Calculated properties

Crystal, Space group, System, Functional, Remark, Result, experiment
trigonal Al2 Ga1 P3, "P3m1, #156", cell parameters taken from GaAl2As3, revPBE+D3(BJ), -, orientationally averaged effective hole mass (harmonic average) 0.262 m_e, -
h-boron nitride, -, +2.4% uniaxial strain parallel to [1-100], DFT-LDA, -, calculated band gap 3.29 eV, "unstrained BN (hexagonal, P63/mmc): band gap 6.0 eV"
orthorhombic Cr3 Ge1, "Cmmm, #65", -, WC, -, density of states N(E) averaged over approximately EF ± 0.2 eV 0.880 states/eV per atom; mean magnitude of the group velocity on the Fermi surface 3.140 10⁵ m/s, -
Pb6SnS7, R-3, -, DFT (PBEsol), -, atomic volume 25.4 Å³/atom, -
tetragonal Mg5 Na2 Sn3, "I4/mmm, #139", -, DFT (PBEsol), -, a 4.657 Å; length of lattice vector c 23.49 Å; crystallographic density Dx 3.413 g/cm³; average distance from each atom to its closest neighbor 2.990 Å; shortest center-to-vertex distance in the Mg coordination polyhedron 2.871 Å; d_max from Mg to its first coordination shell 3.564 Å, -
trigonal As2 Eu1 Zn2, "P-3m1, #164", -, DFT (PBE), -, atomic volume 22.0 Å³/atom, -
SiC, R-3m, -, vdW-DF-C09, -, enthalpy of formation 0.45 eV per atom, "SiC (3C, F-43m): formation enthalpy -66.9 kJ/mol, or -0.347 eV/atom (300 K)"
alpha-GeSe, Pnma, +2% biaxial strain in the (100) plane, rVV10, -, elastic strain energy 5.000 meV atom⁻¹; mean in-plane normal stress in the tension-positive convention 1.510 GPa, -
S1 Se1 Ti1, -, ultrathin sheet, DFT (PBE), -, density of states N(E) averaged over approximately EF ± 0.2 eV 0.259 states/eV per atom, -
zinc-blende BP, F-43m, -, GW (G0W0 from PBE), -, calculated band gap 1.91 eV, band gap 2.0 eV (298 K)
Pb6SeTe5, C2/m, +2.4% biaxial strain in the (100) plane, GLLB-SC, -, calculated band gap 1.17 eV, -
orthorhombic B1 C2 N1, "P222_1, #17", -, HSE06@PBE, -, calculated lowest direct band-gap energy E_dir 3.384 eV, -
2H-tungsten ditelluride, "P6_3/mmc, #194", -, vdW-DF-C09, without LO-TO splitting, highest optical phonon frequency at Γ 248 cm⁻¹, -
rhombohedral As1 Fe4 In1 Zr2, "R-3m, #166", cell parameters taken from Ti2Fe4InAs, DFT (PBE), -, average distance from each atom to its closest neighbor 2.485 Å; mean distance between the zirconium site and the 14 closest atoms 2.732 Å, -
TaNb2VO10, Pm, -1.2% uniaxial strain along [010], DFT (PBE), -, d_max from Ta to its first coordination shell 2.256 Å; ⟨ε⊥⟩ 0.381 %, -
LiAg2Ga, Fm-3m, -, PET-MAD-S 1.6 (machine-learned potential), -, bulk modulus 74 GPa, -